1. orthorhombic Ag2GeS2Te(100) [Imm2], 6.2 Å thick: HSE06 γ_surf 0.3 J/m2
2. Sc3AuAl2 [P4/mmm], (110) surface, 12.0 Å film: r2SCAN+SOC γ_surf 1.4 J/m2
3. hexagonal UPtIn(10-10) [P-62m], 6.3 Å thick: PBEsol γ_surf 1.6 J/m2
4. tetragonal Sn4PSe3(100) [I4/mmm], 14.5 Å thick: LDA (remark: doubtful: it includes the strain energy of another functional's geometry) γ_surf 0.4 J/m2
5. tetragonal WMoAl2(110) [P4mm], 6.8 Å thick: PBEsol γ_surf 2.1 J/m2
6. tetragonal SrCaGe(100) [P4/nmm], 22.0 Å thick: PBEsol γ_surf 0.7 J/m2
7. monoclinic Sr2V2O7 (distrontium divanadate) [C2/m], (110) face, 17.6 Å thick: PBEsol γ_surf 0.5 J/m2
8. tetragonal MgZn2Se3(100) [I-4m2], 4.0 Å thick: HSE06 γ_surf 0.3 J/m2
9. tetragonal LuAu4(100) [I4/m], 9.9 Å thick: BEEF-vdW (remark: doubtful: it includes the strain energy of another functional's geometry) γ_surf 1.2 J/m2
10. tetragonal Hf2FePtSb2(110) [I-42d], 6.6 Å thick: LDA+U (remark: doubtful: it includes the strain energy of another functional's geometry) γ_surf 1.7 J/m2
11. Mg2ZnN2 [C2/m], (100) surface, 4.6 Å film: r²SCAN γ_surf 1.7 J/m2
12. NbPtCu [P-6m2], (11-20) surface, 10.8 Å film: PBEsol γ_surf 2.5 J/m2
13. PtSbAs [P21/c], (001) surface, 12.5 Å film: HSE06 (remark: doubtful: it includes the strain energy of another functional's geometry) γ_surf 0.9 J/m2
14. antifluorite lithium sulphide(110), 22.1 Å thick: SCAN (remark: doubtful: it includes the strain energy of another functional's geometry) γ_surf 0.6 J/m2
15. orthorhombic TlI3 (thallium(I) triiodide) [Pnma], (010) face, 12.4 Å thick: PBEsol γ_surf 0.1 J/m2
16. LuHOSe [P21/m], (100) surface, 15.2 Å film: HSE06 γ_surf 0.5 J/m2
17. monoclinic Ag4Cu(001) [C2/c], 9.2 Å thick: vdW-DF (remark: doubtful: it includes the strain energy of another functional's geometry) γ_surf 0.8 J/m2
18. La6CN2 [P-1], (100) surface, 10.7 Å film: MACE-MPA-0 (machine-learned potential) (remark: doubtful) γ_surf 0.6 J/m2
19. monoclinic MgHg2Te3(010) [Cc], 20.6 Å thick: r²SCAN γ_surf 0.3 J/m2
20. tetragonal BaMg2Bi2(101) [I4/mmm], 17.6 Å thick: PBEsol γ_surf 0.5 J/m2
21. rock-salt InAs [Fm-3m], (001) surface, 11.3 Å film: PBEsol γ_surf 0.4 J/m2; vs expt.: InAs (F-43m): surface energy = 0.43 J/m² (single crystal, (110) face, indentation)
22. tetragonal VCu2(110) [I4/mmm], 8.8 Å thick: PBEsol γ_surf 2.2 J/m2
23. tetragonal PtGaAl4(110) [I41/amd], 10.5 Å thick: r²SCAN γ_surf 1.3 J/m2
24. tetragonal NbMo2(001) [I4/mmm], 14.3 Å thick: HSE06 (remark: doubtful: it includes the strain energy of another functional's geometry) γ_surf 4.2 J/m2